{"compound": "tetragonal lithium thallium chloride LiTlCl2", "space_group": "I4/mcm", "method": "HSE06 hybrid DFT", "calculated smallest valence-to-conduction band separation at the same k-point [eV]": 2.51}
{"compound": "orthorhombic potassium telluride K2Te3", "space_group": "Pmmn", "method": "HSE06 hybrid DFT", "calculated smallest valence-to-conduction band separation at the same k-point [eV]": 1.26}
{"compound": "orthorhombic Ge1 Li5 N3", "space_group": "C222_1", "method": "HSE06 hybrid DFT", "calculated smallest valence-to-conduction band separation at the same k-point [eV]": 4.08}
{"compound": "spinel MgRh2O4", "space_group": "Fd-3m", "method": "HSE06 hybrid DFT", "calculated smallest valence-to-conduction band separation at the same k-point [eV]": 3.10}
{"compound": "trigonal rubidium actinium vanadium oxide Rb3AcV2O8", "space_group": "P-3m1", "method": "HSE06 hybrid DFT", "calculated smallest valence-to-conduction band separation at the same k-point [eV]": 5.20}
{"compound": "rhombohedral lead platinum fluoride PbPtF6", "space_group": "R-3", "method": "HSE06 hybrid DFT", "calculated smallest valence-to-conduction band separation at the same k-point [eV]": 4.47}
{"compound": "tetragonal Ba3 I2 In2 S5", "space_group": "I4/mmm", "method": "HSE06 hybrid DFT", "calculated smallest valence-to-conduction band separation at the same k-point [eV]": 0.73}
{"compound": "Sr2MnSbO6", "space_group": "I4/mmm", "method": "HSE06 hybrid DFT", "calculated smallest valence-to-conduction band separation at the same k-point [eV]": 1.99}